Computed values

| Formula | Symmetry | Case | Theory | Remark | Activation energy of Cu's diffusion in the perfect crystal, in dynamics under a universal potential [eV] |
|---|---|---|---|---|---|
| Cu2Se | P-1, no. 2 | element: Cu, temperature: 600, vacancies: 0 | PET-MAD, by classical dynamics | from a line fitted to a curved Arrhenius plot | 0.30 |